First-principles data

According to r2SCAN+rVV10, Sn:Hf0.5Zr0.5O2 in the antipolar Pbca phase, 18.8 cation% Sn (relaxed lattice parameters and positions (zero stress), one Hf13Zr13Sn6O64 SQS, no configurational averaging) has an effective coordination number of Sn of 6.8, a mean bond length of Sn of 2.130 Å, an effective coordination number of Hf of 6.9, a mean bond length of Hf of 2.135 Å, an effective coordination number of Zr of 6.8 and a mean bond length of Zr of 2.148 Å.

According to r2SCAN+rVV10, monoclinic (P21/c) ZrO2 with Sn on 6.25% of the cation sites and uncompensated vacancies on 1.56% of the O sites (stress-free, one quasi-random Zr30Sn2O63 cell) has an effective coordination number of Sn of 5.5, a mean bond length of Sn of 2.175 Å, an effective coordination number of Zr of 6.6, a mean bond length of Zr of 2.139 Å, an effective coordination number of O of 3.4 and a mean bond length of O of 2.140 Å.

According to r2SCAN+rVV10, Sn-substituted Pca2₁ Hf0.5Zr0.5O2, 6.25% of cation sites ((001) film, 0% biaxial strain, one Hf15Zr15Sn2O64 SQS) has an effective coordination number of Sn of 6.5, a mean bond length of Sn of 2.115 Å, an effective coordination number of Hf of 6.8, a mean bond length of Hf of 2.132 Å, an effective coordination number of Zr of 6.8 and a mean bond length of Zr of 2.145 Å.

According to r2SCAN+rVV10, the P21/c monoclinic phase of ZrO2 with Sn dopants occupying 6.25% of cation sites (relaxed lattice parameters and positions (zero stress), one Zr30Sn2O64 SQS, no configurational averaging) has an effective coordination number of Sn of 6.5, a mean bond length of Sn of 2.113 Å, an effective coordination number of Zr of 6.7, a mean bond length of Zr of 2.141 Å, an effective coordination number of O of 3.4 and a mean bond length of O of 2.141 Å.

According to r2SCAN+rVV10, TiO2:Sn (rutile, 1 Sn_Ti in 8 f.u.) ((001) film at -2% biaxial strain, space group Immm) (remark: not checked against measurements; functionals give different space groups) has an effective coordination number of Sn of 6, a largest displacement of Sn from its ideal site of 0.00 Å and a largest displacement of O from its ideal site of 0.09 Å.

At the r2SCAN+rVV10 level, Sn-substituted Pca2₁ ZrO2, 3.12% of cation sites (relaxed lattice parameters and positions (zero stress), one Zr31SnO64 SQS, no configurational averaging) shows an effective coordination number of Sn of 6.5, a mean bond length of Sn of 2.116 Å, an effective coordination number of Zr of 6.7, a mean bond length of Zr of 2.146 Å, an effective coordination number of O of 3.4 and a mean bond length of O of 2.144 Å.

According to r2SCAN+rVV10, polar orthorhombic (Pca21) Hf0.5Zr0.5O2 with Sn on 6.25% of the cation sites and uncompensated vacancies on 3.12% of the O sites (stress-free, one quasi-random Hf15Zr15Sn2O62 cell) has an effective coordination number of Sn of 4.9, a mean bond length of Sn of 2.269 Å, an effective coordination number of Hf of 6.6, a mean bond length of Hf of 2.125 Å, an effective coordination number of Zr of 6.6 and a mean bond length of Zr of 2.139 Å.

According to r2SCAN+rVV10, perovskite-phase BaSnO3 ((001) layer biaxially strained by -2%, I4/mcm space group) (remark: not checked against measurements) has an effective coordination number of Sn of 6, a largest displacement of Sn from its ideal site of 0.00 Å and a largest displacement of O from its ideal site of 0.09 Å.

According to r2SCAN+rVV10, antipolar orthorhombic (Pbca) HfO2 with Sn on 12.5% of the cation sites (stress-free, one quasi-random Hf28Sn4O64 cell) has an effective coordination number of Sn of 6.8, a mean bond length of Sn of 2.128 Å, an effective coordination number of Hf of 6.9, a mean bond length of Hf of 2.134 Å, an effective coordination number of O of 3.5 and a mean bond length of O of 2.131 Å.

At the r2SCAN+rVV10 level, Sn-doped m-HfO2 (space group P21/c), 6.25 cat.% Sn, with uncompensated O vacancies at 1.56% of O sites (relaxed lattice parameters and positions (zero stress), one Hf30Sn2O63 SQS, no configurational averaging) shows an effective coordination number of Sn of 5.4, a mean bond length of Sn of 2.165 Å, an effective coordination number of Hf of 6.7, a mean bond length of Hf of 2.123 Å, an effective coordination number of O of 3.4 and a mean bond length of O of 2.125 Å.

At the r2SCAN+rVV10 level, non-polar orthorhombic (Pbcn) Hf0.5Zr0.5O2 with Sn on 6.25% of the cation sites and uncompensated vacancies on 1.56% of the O sites (stress-free, one quasi-random Hf15Zr15Sn2O63 cell) shows an effective coordination number of Sn of 5.1, a mean bond length of Sn of 2.131 Å, an effective coordination number of Hf of 5.8, a mean bond length of Hf of 2.077 Å, an effective coordination number of Zr of 5.7 and a mean bond length of Zr of 2.093 Å.

According to r2SCAN+rVV10, tetragonal (P42/nmc) ZrO2 with Sn on 18.8% of the cation sites (stress-free, one quasi-random Zr26Sn6O64 cell) has an effective coordination number of Sn of 5.5, a mean bond length of Sn of 2.055 Å, an effective coordination number of Zr of 6.4, a mean bond length of Zr of 2.142 Å, an effective coordination number of O of 3.1 and a mean bond length of O of 2.126 Å.

At the r2SCAN+rVV10 level, perovskite SrSnO3 ((110) film at -2% biaxial strain, space group Pnma) (remark: not checked against measurements) shows an effective coordination number of Sn of 6, a largest displacement of Sn from its ideal site of 0.00 Å and a largest displacement of O from its ideal site of 0.41 Å.

At the r2SCAN+rVV10 level, Sn-substituted Pca2₁ HfO2, 6.25% of cation sites (relaxed lattice parameters and positions (zero stress), one Hf30Sn2O64 SQS, no configurational averaging) shows an effective coordination number of Sn of 6.6, a mean bond length of Sn of 2.117 Å, an effective coordination number of Hf of 6.8, a mean bond length of Hf of 2.131 Å, an effective coordination number of O of 3.4 and a mean bond length of O of 2.129 Å.